formula, case, theory, remark, "energy of the final state relative to the neutral dangling bond alone, H2 in the gas and a hole at the valence edge of GaN [eV]"
"unsaturated bond on a Ga atom bonded to three N atoms, close to the interface of SiO2 on the polar faces of GaN", "0.7 Å into the GaN from interface 1, the Ga face, (0001), of GaN against SiO2, total charge +1, reaction: Ga-H + H on an anion → bare Ga + H2", HISS, one path at one site in one model; an end point may not be fully relaxed; the end is hardly a minimum; not checked against measurements, -3.55